{"formula": "aqueous [Ru(C3H2O4)2(OH)(H2O)]²⁻", "case": "octahedral, doublet, ligand bound by 4 carboxyl O; ligand, in any protonation state: malonate", "xc": "ωB97M-V/SMD//B3LYP-D4 with no outer waters", "intrinsic atomic orbital (IAO) charge of the Ru atom [e]": 1.30, "mean intrinsic atomic orbital charge per malonate ligand [e]": -1.46, "IAO charge on the water ligand [e]": 0.17, "OH ligand charge (IAO) [e]": -0.56, "partial charge on the most positive H atom from intrinsic atomic orbital analysis [e]": 0.435, "spin density condensed to the ruthenium atom": 0.87}